First-principles data

At the DFT-r2SCAN level, the (100) surface plane of LaScTiIr2 (#119) (8.5 Å thick film) shows a work function Φ of 3.2 eV.